First-principles data

When Ni3Pd3Sn2 (Pm, monoclinic) (lattice parameters set to Ni3Cu3Sn2 values) is calculated with r2SCAN, the density of states N(E) averaged over approximately EF ± 0.2 eV is 0.432 states/eV per atom.